Computed values

According to PBEsol, the band of the Al-N stretch of NH2 bonded to Al (mixed with the motion of the slab's own bonds; one mode per cell) at the reacting site after the step N-H* + SiMe3(NMe2) → N-SiMe3* + HNMe2 on AlN(10-10) fully covered with Al–NH2 and N–H groups (one adsorbate per top-layer Al or N) (0.9 nm² cell) (remark: not checked against measurements; the product may have lower forms; rough, from few k-points) has an in-plane infrared intensity Ix + Iy per cell of 19 km/mol.
According to rev-vdW-DF2, the band of the symmetric Mo-Cl stretch of Cl bonded to Mo (one mode per cell) at the reacting site before the step O-MoCl4* + H2O + H2O → O-MoCl3(OH)* + HCl + H2O (earlier: MoCl5 binds at O-H and loses Cl as HCl) on α-cristobalite SiO2(101) with 4.9 single silanols per nm² (1.6 nm² cell) (remark: not checked against measurements) has an absolute IR intensity A per cell (E-field perpendicular to the surface) of 18 km/mol.
At the r²SCAN+rVV10 level, the band of the bend of SiH bonded to three Si (mixed with the bend of SiH bonded to Ge and two Si; 4 modes per cell) at the reacting site after the step Cl* + H* → HCl(g) (at two bonded surface atoms (Si-Cl and Ge-H)) on otherwise hydrogen-terminated Si(110) surface (1.3 nm² cell) (remark: not checked against measurements; this method's intensities are noisy on Si and Ge, and weak ones by twofold or more; the product may have lower forms) shows an absolute IR intensity A per cell (E-field perpendicular to the surface) of 2.1 km/mol.
According to r²SCAN+rVV10, the band of the Ge-H stretch of GeH bonded to two Ge (one mode per cell) at the reacting site after the step GeH3* → GeH* + H2(g) (at the two atoms of one dimer (Ge-GeH3 and Ge-H)) on Ge(001)-2×1 with all other surface sites capped by H (2.6 nm² cell) (remark: not checked against measurements; this method's intensities are noisy on Si and Ge, and weak ones by twofold or more; the product may have lower forms) has an absolute IR intensity A per cell (E-field perpendicular to the surface) of 13 km/mol.